First-principles data

Within GGA-PBEsol, Ga$_4$ZnMnO$_8$ (F$\bar{4}$3m, cubic) (+2% biaxial strain in the (111) plane, other dimensions held) is found to have a calculated energy band gap of 0.36 eV.

PbVO$_2$ (R$\bar{3}$m, rhombohedral) was studied in GGA-PBEsol, where its cell volume per atom equals 14.2 Å3/atom.